According to r2SCAN, diffusion of interstitial aluminum in α-quartz SiO2 in P3221, No. 154 (path: the lowest for long-range travel along one line, charge +3) (remark: a rival form or path lies close; not checked against measurements) has a pressure derivative of the migration barrier, dE_m/dP of -3.9 Å^3, a strain derivative of the migration barrier for biaxial strain in the (001) plane (tensile positive) of -20 meV/%, a smallest signed change in migration barrier per unit tensile strain over all orientations, uniaxial stress along [100] of -21 meV/% and a largest (most positive) strain coefficient of the migration energy among orientations, under uniaxial tension along [100] of 11 meV/%.
At the HSE06 level, diffusion of interstitial gold in diamond cubic Si (path: the lowest for long-range travel, charge +1) (remark: the same calculation in r2SCAN missed its lab check) shows a pressure derivative of the migration barrier, dE_m/dP of -3.5 Å^3, a strain derivative of the migration barrier for biaxial strain in the (001) plane (tensile positive) of 27 meV/%, a smallest signed change in migration barrier per unit tensile strain over all orientations, uniaxial stress along [110] of 8 meV/% and a largest (most positive) strain coefficient of the migration energy among orientations, under uniaxial tension along [110] of 17 meV/%.
According to PBEsol, diffusion of interstitial gold in 4H-SiC (path: the lowest for long-range travel within one plane, charge +1) (remark: a rival form or path lies close; not checked against measurements) has a pressure derivative of the migration barrier, dE_m/dP of 2.8 Å^3, a strain derivative of the migration barrier for biaxial strain in the (001) plane (tensile positive) of -157 meV/%, a smallest signed change in migration barrier per unit tensile strain over all orientations, uniaxial stress along [100] of -113 meV/% and a largest (most positive) strain coefficient of the migration energy among orientations, under uniaxial tension along [100] of 28 meV/%.
According to r2SCAN, diffusion of interstitial antimony in β-Ga2O3 in C2/m, No. 12 (path: the lowest for long-range travel along one line, charge +3) (remark: a rival form or path lies close; not checked against measurements) has a pressure derivative of the migration barrier, dE_m/dP of 9.3 Å^3, a strain derivative of the migration barrier for biaxial strain in the (001) plane (tensile positive) of -280 meV/% and a strain derivative of the migration barrier for uniaxial stress along [100] (tensile strain positive) of -133 meV/%.
According to RPBE, diffusion of the In_Ti-V_Ti complex in rock-salt TiN (path: the lowest for long-range travel) (remark: a rival form or path lies close; not checked against measurements) has a pressure derivative of the migration barrier, dE_m/dP of 7.4 Å^3, a rate of change of the diffusion barrier with equibiaxial tensile strain in the (001) plane, lowest value over orientations of -260 meV/%, a strain derivative of the migration barrier for biaxial strain in the (001) plane (tensile positive), maximum over orientations of -151 meV/%, a smallest signed change in migration barrier per unit tensile strain over all orientations, uniaxial stress along [100] of -106 meV/% and a largest (most positive) strain coefficient of the migration energy among orientations, under uniaxial tension along [100] of -17 meV/%.
At the r2SCAN level, diffusion of the Pt_Co-V_Co complex in fluorite-type CoSi2 (path: the lowest for long-range travel) (remark: a rival form or path lies close; not checked against measurements) shows a pressure derivative of the migration barrier, dE_m/dP of 6.6 Å^3, a rate of change of the diffusion barrier with equibiaxial tensile strain in the (001) plane, lowest value over orientations of -95 meV/%, a strain derivative of the migration barrier for biaxial strain in the (001) plane (tensile positive), maximum over orientations of -7 meV/%, a smallest signed change in migration barrier per unit tensile strain over all orientations, uniaxial stress along [100] of -56 meV/% and a largest (most positive) strain coefficient of the migration energy among orientations, under uniaxial tension along [100] of -2 meV/%.
According to PBEsol, diffusion of interstitial beryllium in ordered Hf0.5Zr0.5O2 in Pc, No. 7 (an ordered alloy, path: the lowest for long-range travel along one line, charge +2) (remark: a rival form or path lies close; not checked against measurements) has a pressure derivative of the migration barrier, dE_m/dP of -0.2 Å^3, a strain derivative of the migration barrier for biaxial strain in the (001) plane (tensile positive) of 6 meV/% and a strain derivative of the migration barrier for uniaxial stress along [100] (tensile strain positive) of 13 meV/%.
At the PBEsol level, diffusion of the B_Si-V_Si complex in C54 TiSi2 (path: the lowest for long-range travel along one line) (remark: a rival form or path lies close; not checked against measurements) shows a pressure derivative of the migration barrier, dE_m/dP of -0.6 Å^3, a strain derivative of the migration barrier for biaxial strain in the (001) plane (tensile positive) of 12 meV/% and a strain derivative of the migration barrier for uniaxial stress along [100] (tensile strain positive) of -10 meV/%.
At the PBEsol level, diffusion of interstitial tungsten in cubic diamond (C) (path: the lowest for long-range travel, charge 0) (remark: a rival form or path lies close; the same calculation in r2SCAN missed its lab check) shows a pressure derivative of the migration barrier, dE_m/dP of 2.9 Å^3, a rate of change of the diffusion barrier with equibiaxial tensile strain in the (001) plane, lowest value over orientations of -234 meV/%, a strain derivative of the migration barrier for biaxial strain in the (001) plane (tensile positive), maximum over orientations of 49 meV/%, a smallest signed change in migration barrier per unit tensile strain over all orientations, uniaxial stress along [110] of -326 meV/% and a largest (most positive) strain coefficient of the migration energy among orientations, under uniaxial tension along [110] of 374 meV/%.
At the r2SCAN level, diffusion of interstitial arsenic in rutile SnO2 (path: the lowest for long-range travel, charge +3) (remark: depends on the cell's size; a rival form or path lies close; not checked against measurements) shows a pressure derivative of the migration barrier, dE_m/dP of -1.2 Å^3, a strain derivative of the migration barrier for biaxial strain in the (001) plane (tensile positive) of 253 meV/% and a strain derivative of the migration barrier for uniaxial stress along [100] (tensile strain positive) of 51 meV/%.
According to HSE06, Sc migration by the vacancy mechanism in α-Al2O3 in R-3c (path: the lowest for long-range travel, on Al's site, paired with a vacancy of Al, charge -3) (remark: a rival form or path lies close; not checked against measurements) has a pressure derivative of the migration barrier, dE_m/dP of 4.9 Å^3, a strain derivative of the migration barrier for biaxial strain in the (001) plane (tensile positive) of -94 meV/%, a smallest signed change in migration barrier per unit tensile strain over all orientations, uniaxial stress along [100] of -115 meV/% and a largest (most positive) strain coefficient of the migration energy among orientations, under uniaxial tension along [100] of 46 meV/%.
At the PBEsol level, O migration by the interstitial mechanism in Ni in Fm-3m (path: the lowest for long-range travel) (remark: a rival form or path lies close; the same calculation in RPBE missed its lab check) shows a pressure derivative of the migration barrier, dE_m/dP of -0.2 Å^3, a rate of change of the diffusion barrier with equibiaxial tensile strain in the (111) plane, lowest value over orientations of -117 meV/%, a strain derivative of the migration barrier for biaxial strain in the (111) plane (tensile positive), maximum over orientations of 45 meV/% and a strain derivative of the migration barrier for uniaxial stress along [100] (tensile strain positive) of 1 meV/%.
At the RPBE level, diffusion of interstitial hydrogen in fcc Rh (path: the lowest for long-range travel) (remark: the same calculation in PBEsol missed its lab check) shows a pressure derivative of the migration barrier, dE_m/dP of 1.4 Å^3, a rate of change of the diffusion barrier with equibiaxial tensile strain in the (111) plane, lowest value over orientations of -72 meV/%, a strain derivative of the migration barrier for biaxial strain in the (111) plane (tensile positive), maximum over orientations of -17 meV/% and a strain derivative of the migration barrier for uniaxial stress along [100] (tensile strain positive) of -8 meV/%.
According to HSE06, diffusion of the Sn_Zr-V_Zr complex in monoclinic ZrO2 (path: the lowest for long-range travel along one line, charge -4) (remark: a rival form or path lies close; not checked against measurements) has a pressure derivative of the migration barrier, dE_m/dP of -0.9 Å^3, a strain derivative of the migration barrier for biaxial strain in the (001) plane (tensile positive) of -75 meV/% and a strain derivative of the migration barrier for uniaxial stress along [100] (tensile strain positive) of 8 meV/%.
According to PBEsol, Cl migration by the interstitial mechanism in CuAu-I ordered InGaAs2 in P-4m2 (an ordered alloy, path: the lowest for long-range travel within one plane, charge +1) (remark: a rival form or path lies close; not checked against measurements) has a pressure derivative of the migration barrier, dE_m/dP of -0.3 Å^3, a strain derivative of the migration barrier for biaxial strain in the (001) plane (tensile positive) of -49 meV/%, a smallest (signed) strain coefficient of the migration barrier over all orientations, uniaxial tension along tetragonal [100] of -91 meV/% and an upper limit over orientations of the change in hopping barrier per unit tensile strain, uniaxially stressed along [100] of the tetragonal cell of 46 meV/%.
At the PBEsol level, N migration by the interstitial mechanism in rhombohedral LaAlO3 in R-3c (path: the lowest for long-range travel, charge -1) (remark: rough, as the host's stress is far from linear; a rival form or path lies close; not checked against measurements) shows a pressure derivative of the migration barrier, dE_m/dP of 1.6 Å^3, a strain derivative of the migration barrier for biaxial strain in the (001) plane (tensile positive) of 11 meV/%, a smallest signed change in migration barrier per unit tensile strain over all orientations, uniaxial stress along [100] of -194 meV/% and a largest (most positive) strain coefficient of the migration energy among orientations, under uniaxial tension along [100] of 112 meV/%.